tetragonal Ag2CuTe4V in P-42m, #111 by r²SCAN+rVV10 => mass density 6.00 g/cc, formation energy with respect to competing phases 63 meV/atom, E_coh 3.37 eV/atom
Ca2RuH6 in Fm-3m by Slack's formula on r²SCAN's elastic constants => lattice thermal conductivity at 300 K from the Slack model 11.3 W/mK
FeAlTiO5 in Cmc21 by r²SCAN => incompressibility 200 GPa
monoclinic AsSb2Se2 in C2/m, #12 by HSE06 => theoretical energy gap 0.3 eV